hexagonal antiperovskite Ba₃SbN, holes | HSE06 + SOC | (PF/τ)_max (300 K, abs(S) ≥ 100 μV/K): 3.0 ×10¹⁰ W/(m K² s) | (PF/τ)_max (600 K, abs(S) ≥ 100 μV/K): 9.5 ×10¹⁰ W/(m K² s) | (PF/τ)_max (900 K, abs(S) ≥ 100 μV/K): 22 ×10¹⁰ W/(m K² s)